{"compound": "HfTe", "space_group": "P-6m2", "method": "DFT (r2SCAN)", "bulk modulus K [GPa]": 108}